DFT results

Au2InAlS2Se2 (space group #5) was studied in DFT-HSE06, where its average distance between Au and its 2 nearest neighbours equals 2.377 angstrom.